Simulation summary

initially bare TiN(100) with 2.8 N per 100 Å² replaced by O (0.71 nm² surface cell) was studied in rev-vdW-DF2//r²SCAN+rVV10, where its work function equals 3.03 eV and its change in work function from the unmodified surface equals -0.15 eV.
Within RPBE on rescaled r²SCAN geometries, brittle cleavage along a (111) sheet of Zn solutes occupying Al lattice sites in aluminum in Fm3̄m (Zn areal density 3.63 nm⁻², i.e. 1 per 4 in-plane primitive cells, uncharged cell, interlayer spacing 2.30 Å at the cut) (remark: not checked against measurements) is found to have a change in the rigid work of separation per Zn atom (from the pure crystal's) of -0.14 eV, a peak traction (in rigid separation, estimated at r2SCAN's peak opening) of 10.4 GPa and a relative change in the peak traction (from the pure crystal's, estimated at r2SCAN's peak opening) of -3.3 %.
Within ωB97M-V//r²SCAN+rVV10, the reaction O-Sn(NMe2)3* → O-SnH(NMe2)2* + MeN=CH2 (β-hydride elimination; following O-H* + Sn(NMe2)4 → O-Sn(NMe2)3* + HNMe2; the grafted Sn is bonded to one O of the surface) on OH-terminated α-cristobalite SiO₂(101), 4.9 single SiOH/nm² (1.63 nm² surface cell) (remark: not checked against measurements) is found to have a reaction energy (to the separated products, at the best site found) of 1.32 eV.
aqueous [Cu(C4H5NO4)(H2O)]⁻ (T-shaped, singlet, ligand bound by 1 amine N and 1 carboxyl O; ligand, in any protonation state: L-aspartate) was studied in ωB97M-V/SMD//B3LYP-D4 with 12 explicit outer waters, where its total intrinsic atomic orbital charge on the outer waters equals -0.34 e.
an unsupported 5-cation-layer slab model of the (111) surface of cubic fluorite CeO₂ (Fm-3m) (H₂O coverage of 3 per 51 Å² on each side) was studied in r²SCAN+rVV10 (remark: the same calculation in HSE06 missed its lab check; sensitive to the arrangement of H; the k-mesh can miss a band edge), where its ionisation energy (from the bulk band edge, face with the higher vacuum level) equals 6.62 eV and its ionisation energy (from the bulk band edge, face with the lower vacuum level) equals 6.19 eV.
Within B2GP-PLYP-D3(BJ)//ωB97X-D3(BJ), the gas-phase dissociation Cu(acac)(N2) → Cu(acac) + N2 (acac: acetylacetonato) (remark: not checked against measurements) is found to have a bond dissociation energy at 0 K of 0.84 eV.
Within HSE06 on r²SCAN geometries, an O atom (bonded to 2 Ga and 2 Zn; 3.38 Å from the defect) at an O vacancy (charge 0; the missing O was bonded to 2 Ga and 2 Zn; nearest metals Ga at 1.6 Å, Ga at 1.7 Å, Zn at 2.6 Å, Zn at 2.8 Å and Zn at 3.3 Å) in amorphous ternary oxide containing gallium and zinc in a mole ratio of 1 to 2 (remark: such values missed their lab check; a learned potential made the glass; includes a lasting rearrangement of the glass) is found to have a quadrupole coupling C_Q of ¹⁷O of -2.63 MHz.
Within B2GP-PLYP-D3(BJ)//ωB97X-D3(BJ), gaseous Nb(OH)3⁻ (doublet, anion of: trihydroxoniobium) (remark: spin-contaminated) is found to have an electronic energy of the quartet relative to the doublet of 0.09 eV.
Within r²SCAN + T-matrix and Boltzmann transport, a strontium dopant on an aluminum site in wurtzite aluminum nitride in P6₃mc (q = -1, n_def = 1 × 10²⁰ cm⁻³, no scattering by free carriers) (remark: this method missed its lab check on dopants that give free carriers) is found to have a mean phonon-defect scattering rate from the mass change alone (2 THz) of 0.71 ns⁻¹, a mean phonon-defect scattering rate from the mass change alone (3 THz) of 5.2 ns⁻¹, a mean phonon-defect scattering rate from the mass change alone (4 THz) of 31 ns⁻¹, a mean phonon-defect scattering rate from the mass change alone (6 THz) of 200 ns⁻¹, a mean phonon-defect scattering rate from the mass change alone (8 THz) of 60 ns⁻¹ and a mean phonon-defect scattering rate from the mass change alone (12 THz) of 61 ns⁻¹.
the Ruddlesden-Popper phase Ca₃Sn₂O₇ (Cmc21, zero stress, ideal RP cell axes, a ≤ b) was studied in r²SCAN+rVV10 (remark: this method missed its lab check), where its soft-mode frequency along a equals 185 cm-1, its soft-mode frequency along b equals 185 cm-1, its soft-mode frequency along c equals 158 cm-1, its soft-mode share of the ionic permittivity along a equals 0.14, its soft-mode share of the ionic permittivity along b equals 0.14 and its soft-mode share of the ionic permittivity along c equals 0.13.
Within r²SCAN+rVV10, a Mo atom (bonded to 2 O and 2 Cl, and to 2 N of the surface) of intact adsorbed MoO2Cl2 on Si(100)-2×1 surface saturated with H–Si–Si–NH₂ dimers, all oriented the same way within a row (surface concentration Γ = 0.85 nm⁻²) (remark: at best metastable, as a reacted form is lower) is found to have a shortest bond length Mo-O of 1.68 Å, a longest bond length Mo-O of 1.71 Å, a shortest bond length Mo-Cl of 2.31 Å, a longest bond length Mo-Cl of 2.42 Å, a shortest bond length Mo-N (to the surface) of 2.35 Å and a longest bond length Mo-N (to the surface) of 2.59 Å.
bond cleavage in gaseous ReOF₃⁻ yielding ReOF₂⁻ and a neutral F atom was studied in ωB97M-V//ωB97X-D3(BJ) (remark: not checked against measurements; a ground state's spin is unsure), where its dissociation energy at 0 K equals 5.39 eV.
Cr on Hf's site in monoclinic HfO2 in P21/c (charge -1, spin 3/2, about C1 symmetry, nucleus: Cr with 6 O at 1.92 to 2.23 Å, part of the defect and with the most spin) was studied in PBEsol on HSE06 geometries (remark: not checked against measurements), where its quadrupole coupling eQVzz/h of ⁵³Cr equals 4.98 MHz.
The etch step (*Ge)2(*GeCl)GeCl + HF(g) → (*Ge)2GeClF + *GeHCl (HF breaking the Ge-Ge dimer bond) on Cl/Ge(100)-(2×1) with Cl-Ge-Ge-Cl dimers (1.28 nm² surface cell) was studied in HSE06-D3(BJ)//r²SCAN+rVV10 with a ωB97M-V cluster correction (remark: not checked against measurements), where its adsorption energy before reaction (negative if bound) equals -0.19 eV and its reaction energy (from the separated reactants to the product) equals 0.31 eV.
Within scalar-relativistic ωB97M-V, the N + Sc system (two neutral atoms in free space) (spin-polarized (unrestricted), lowest state found) (remark: unlike r2SCAN's) is found to have a net number of unpaired spins (0.4 Å apart) of 2 and a net number of unpaired spins (0.45 Å apart) of 2.
Within HSE06 on r²SCAN geometries, a Ga atom (bonded to 4 O; to 5 O without the defect; 2.37 Å from the defect) at an O vacancy (charge +2; the missing O was bonded to 4 Ga; nearest metals Ga at 1.9 Å, Ga at 2.1 Å, Ga at 2.2 Å, Ga at 2.4 Å and Ga at 3.6 Å) in amorphous ternary oxide containing gallium and zinc in a mole ratio of 5 to 1 (remark: such values missed their lab check; a learned potential made the glass) is found to have a quadrupole coupling C_Q of ⁷¹Ga of 10.3 MHz.
Within PBEsol on r²SCAN geometries, an additional magnesium atom in the amorphous Ta₂O₅ matrix (defect charge +2, EF at mid-gap, mean over cells (lowest-energy site in each)) (remark: not checked against measurements; a learned potential made the glass) is found to have a solution energy (against bulk Mg) of -4.30 eV and a solution energy (against a free Mg atom) of -6.02 eV.
Within r²SCAN+rVV10, zinc blende GaN with Ca on 12.5% of the cation sites and Si on 12.5% of the cation sites (stress-free, one quasi-random Ga36Ca6Si6N48 cell) is found to have an effective coordination number of Ga of 3.9, a mean bond length of Ga of 1.950 Å, an effective coordination number of Si of 3.9, a mean bond length of Si of 1.773 Å, an effective coordination number of Ca of 4.0 and a mean bond length of Ca of 2.239 Å.
Within HISS, H_i in a-Ga₂O₃ (sample-averaged, EF = CBM, ½H₂ reference) (remark: a learned potential made the glass; the activation energy is too high, to judge by measurements) is found to have a lowest formation energy plus long-range migration barrier (charge +1) of 1.63 eV.
the gas-phase dissociation Ru(CO)3(PH3) → Ru(CO)2(PH3) + CO was studied in B2GP-PLYP-D3(BJ)//ωB97X-D3(BJ) (remark: not checked against measurements), where its bond dissociation energy at 0 K equals 1.93 eV.
Within RPBE on PBEsol geometries, Co_Ir at the 60° 1/2⟨110⟩ dislocation in iridium in Fm3̄m (1/2⟨110⟩(111) slip system, dislocation line along ⟨110⟩, one defect every 8.1 Å along the dislocation) (remark: the same calculation in r2SCAN missed its lab check in other metals) is found to have a binding energy to the dislocation (positive if they attract) of 0.40 eV.
a subsurface S interstitial in NiSi(111) (Ni/Si termination) (axes b < a < c, 1.3 S atoms/nm², most stable site 2.15 to 4.3 Å deep) was studied in rev-vdW-DF2 (remark: this method missed its lab check on pure metals; a host atom moved far off its site; metastable, as a structure with a displaced host atom lies over 1 eV lower), where its absorption energy (S taken from gaseous H2S minus H2, negative if exothermic) equals 3.11 eV and its energy relative to S on the surface equals 4.48 eV.
Within optB88-vdW//rev-vdW-DF2, the reaction Cu(CF3C(O)CC(CF3)O)(vtms)* → Cu(vtms)* + CF3C(O)CC(CF3)O* on Al-terminated θ-CuAl2(001) (vtms: vinyltrimethylsilane, SiC5H12) (remark: the same calculation in rev-vdW-DF2 missed its lab check) is found to have an activation barrier from the adsorbed reactant of 0.97 eV.
ZnO:Zr (P6_3mc, N_Zr = 8.8×10²⁰ cm⁻³, substitutional on 2.08% of the Zn sublattice) (without spin-orbit coupling, periodic arrangement of neutral dopant atoms, undoped bulk r2SCAN cell dimensions) was studied in r²SCAN (remark: not checked against measurements), where its mean energy of the Zr d level in the conduction band (above the valence band edge) equals 4.15 eV, its bottom of the Zr d level in the conduction band (above the valence band edge) equals 4.11 eV, its top of the Zr d level in the conduction band (above the valence band edge) equals 4.18 eV, its filling of the Zr d level in the conduction band equals 0.0 % and its share on Zr of the Zr d level in the conduction band equals 67 %.
dissociative electron attachment to gas-phase TiF₄(OH₂) giving TiF₃(OH₂)⁻ (a weakly bound complex of fragments) + F was studied in ωB97M-V//ωB97X-D3(BJ) (remark: not checked against measurements; a ground state's spin is unsure), where its thermochemical threshold energy at 0 K equals 4.59 eV.
the scission of the Si-N bond of Si(NH₂)₃-NHSi(OH)₃ (a Si3N4 model cluster) by OH⁻ in aqueous solution (associative pathway, 3 additional explicit waters, etchant concentration 1 mol/L) was studied in r²SCAN-D4/SMD//B3LYP-D4 (remark: this method missed its lab check), where its Gibbs energy of the fourth intermediate relative to the separated reactants (adduct, 25 °C) equals -9.5 kJ/mol, its Gibbs energy of the fifth transition state relative to the separated reactants (Si-N breaks, 25 °C) equals -2.7 kJ/mol and its Gibbs energy of the product complex relative to the separated reactants (25 °C) equals -71.8 kJ/mol.
Within ωB97M-V//ωB97X-D3(BJ), the H⁻ + SiF₂⁺ ion-pair channel of gas-phase SiHF₂ under electron impact (remark: not checked against measurements) is found to have a thermochemical threshold energy at 0 K of 11.58 eV.
Within r²SCAN + Kubo-Greenwood on PBEsol geometries, antisite mixing between the sublattices of Al₆Re in Cmcm (degree of long-range order η = 0.00, 1 for perfect order, 0 for a random alloy, no lattice vibrations, isotropic average) (remark: not checked against measurements; the perfect host distorts too; the lattice partly rebuilt itself on relaxing; a cell changed shape, which a film might not allow; not fully relaxed) is found to have a residual resistivity of 150 μΩ cm.
gaseous ZrCpH2 (name: (cyclopentadienyl)dihydridozirconium) was studied in binary-encounter-Bethe (BEB) theory on Hartree-Fock orbitals with an ωB97M-V threshold (remark: not checked against measurements; Hartree-Fock's electronic state may differ from DFT's), where its peak total electron-impact ionization cross section equals 16.5 Å² and its electron energy at the peak of the ionization cross section equals 68 eV.
the reaction Ru(EtCp)(dmpd)* + O* → Ru(dmpd)* + cyclo[C(CH2CH3)(O)CHCHCHCH]* on Ru(0001) precovered with 5.0 O per nm² (1.59 nm² cell, dmpd: 2,4-dimethylpentadienyl) was studied in rev-vdW-DF2 (remark: this method missed its lab check on clean surfaces' barriers; a lower path, on which other bonds change too, may exist; DFT didn't follow the whole path), where its activation barrier from the separately adsorbed reactants equals 2.00 eV.
a solute W atom at the coincidence boundary between the (0001) faces of Ru and Ti (substituting on the most compressed Ru site, one solute atom per 1.01 nm², matched at 16:13 surface cells, rotated by 13.9°, Ti strained by 2.2% and 2.2%) was studied in r²SCAN (remark: not checked against measurements; an idealized interface, with no sites tried inside the Ti), where its segregation energy from a substitutional site in bulk Ru (negative if bound) equals 0.05 eV.
Within HSE06 ΔSCF on r²SCAN geometries, a palladium dopant on an aluminum site in α-alumina in R3̄c (charge -3, atom: O with 3 Al at 1.76 to 1.82 Å and 1 Pd at 2.10 Å, 2.1 Å from the defect) (remark: such values missed their lab check) is found to have a core-level O 1s binding-energy shift (relative to the perfect crystal) of -2.11 eV.